Computed values

Q: What does DFT-r2SCAN give for substitutional Zn on the Pt site in tetragonal La4Pt intermetallic [I4/m, #87] (1 in 5)?
A: The unit-cell parameter a is 9.311 angstrom, the lattice parameter c is 3.787 angstrom, the mean distance between the dopant and its 8 nearest neighbours is 3.217 angstrom and the volume change per atom is -0.445 %.

Task: estimate the DFT-r2SCAN result for substitutional Cd on the Al site in trigonal Ga5AlP2Sb4 [P3m1, #156] (1 in 4).
Answer: unit-cell parameter a 4.185 angstrom, lattice parameter c 20.66 angstrom, mean distance between the dopant and its 4 nearest neighbours 2.730 angstrom and volume change per atom 0.419 %

Q: What does DFT-PBEsol give for a (110) film of SrCaSn intermetallic (about 11 Å thick)?
A: The unit-cell parameter a is 5.447 angstrom, the unit-cell parameter b is 7.704 angstrom, the mean nearest-neighbor separation is 3.242 angstrom and the out-of-plane distance between the outermost atoms is 8.394 angstrom.

Q: What does DFT-PBEsol give for substitutional Ta on the Np site in fcc neptunium dihydride (1 in 16) (remark: not the ground state)?
A: The unit-cell parameter a is 5.093 angstrom, the mean distance between the dopant and its 8 nearest neighbours is 1.947 angstrom and the volume change per atom is -3.120 %.

Task: estimate the DFT-HSE06 result for substitutional Mn on the Ge site (site 3 of 3) in triclinic CaGe2O5 [P-1, #2] (1 in 8).
Answer: unit-cell parameter a 5.393 angstrom, unit-cell parameter b 5.598 angstrom, lattice parameter c 6.874 angstrom, mean distance between the dopant and its 4 nearest neighbours 1.762 angstrom and volume change per atom -0.526 %

Task: estimate the DFT-PBEsol result for Ta substituting for Ti (3-fold site) in Ti2CoAl [Cm] (1 in 18).
Answer: unit-cell parameter a 4.949 angstrom, unit-cell parameter b 2.846 angstrom, lattice parameter c 8.472 angstrom, mean distance between the dopant and its 3 nearest neighbours 2.523 angstrom and volume change per atom 0.492 %

Task: estimate the DFT-r2SCAN result for tetragonal calcium palladium aluminum germanide (Ca2Pd4AlGe3) [P-4m2, #115].
Answer: unit-cell parameter a 4.190 angstrom and lattice parameter c 10.59 angstrom

Task: estimate the r2SCAN+D3(BJ) result for S substituting for Se (site 2 of 3) in Pd3NiSe8 [C2/m] (1 in 24).
Answer: unit-cell parameter a 9.778 angstrom, unit-cell parameter b 7.385 angstrom, lattice parameter c 8.031 angstrom, mean distance between the dopant and its 3 nearest neighbours 2.372 angstrom and volume change per atom -0.430 %